{"compound": "Ca3Mg2Al", "space_group": "Cmmm", "method": "r²SCAN", "bare plasma frequency ωpl [eV]": 3.99, "RMS Fermi velocity [×10⁵ m/s]": 5.33, "ρ·λ [×10⁻¹⁶ Ω m²]": 17.8, "plasma frequency along the direction where it is lowest [eV]": 3.80, "maximum Drude plasma frequency [eV]": 4.13, "ρλ product along the best axis [×10⁻¹⁶ Ω m²]": 16.7}
{"compound": "cubic Rb₂AcOsO₆", "space_group": "Fm3̄m", "method": "r²SCAN", "⟨μ_spin(Os)⟩ including induced moments [Bohr magnetons]": 0.96}
{"compound": "monoclinic KCuCo₃O₈", "space_group": "C2/m", "method": "r²SCAN+U", "on-site magnetic moment m_Cu [Bohr magnetons]": -0.94}
{"compound": "orthorhombic RbTlSnS₃", "space_group": "Cmcm", "method": "r²SCAN+rVV10", "E_hull [meV per atom]": 21, "cohesion energy [eV/atom]": 3.44, "ρ [g cm⁻³]": 4.89, "ΔEf with SOC [eV/atom]": -0.769}
{"compound": "orthorhombic Ni₃CuGe₂", "space_group": "Imma", "method": "r²SCAN", "Ni 3d PDOS per atom integrated over occupied states": 8.9, "centroid of the occupied Ni 3d PDOS (EF = 0) [eV]": -2.23, "Cu 3d PDOS per atom integrated over occupied states": 9.8, "centroid of the occupied Cu 3d PDOS (EF = 0) [eV]": -3.00, "Ge 4s PDOS per atom integrated over occupied states": 1.5, "centroid of the occupied Ge 4s PDOS (EF = 0) [eV]": -9.95}
{"compound": "Rb3WI2F6", "space_group": "C2/m", "method": "r²SCAN+U", "magnitude of the W spin magnetic moment with spin-orbit coupling [Bohr magnetons]": 0.41, "net spin moment μS from a spin-orbit calculation [μB per formula unit]": 0.93}
{"compound": "Ta6PtIn", "space_group": "Pm-3", "method": "r²SCAN", "interband ε2 at 0.5 eV": 95, "interband ε2 at 0.75 eV": 34, "interband ε2 at 1 eV": 31, "interband ε2 at 1.25 eV": 42, "interband ε2 at 1.5 eV": 49, "interband ε2 at 2 eV": 32}
{"compound": "tetragonal TiMnAu₄", "space_group": "P4/mmm", "method": "r²SCAN", "Ti 3d PDOS per atom integrated over occupied states": 2.9, "centroid of the occupied Ti 3d PDOS (EF = 0) [eV]": -2.05, "Mn 3d PDOS per atom integrated over occupied states": 5.5, "centroid of the occupied Mn 3d PDOS (EF = 0) [eV]": -3.34, "Au 5d PDOS per atom integrated over occupied states": 9.7, "centroid of the occupied Au 5d PDOS (EF = 0) [eV]": -4.96}
{"compound": "monoclinic SrAlOsO₅", "space_group": "C2/c", "method": "r²SCAN", "net magnetization [μB per atom]": 0.00}
{"compound": "monoclinic Sr₂MgZn₂", "space_group": "C2/c", "method": "r²SCAN", "average Sr Bader charge [e]": 1.24, "average Mg Bader charge [e]": 0.59, "average Zn Bader charge [e]": -1.54}
{"compound": "monoclinic Li₂YbGeO₂S₂", "space_group": "C2", "method": "r²SCAN", "non-SOC r2SCAN band gap [eV]": 0.46}
{"compound": "monoclinic La₄IrTeSe₂", "space_group": "P2/m", "method": "r²SCAN+rVV10", "elastic stiffness C44 [GPa]": 50.2, "elastic stiffness C55 [GPa]": 36.1, "elastic stiffness C66 [GPa]": 34.3, "elastic stiffness C15 [GPa]": -8.6, "elastic stiffness C25 [GPa]": 16.4, "elastic stiffness C35 [GPa]": 1.2}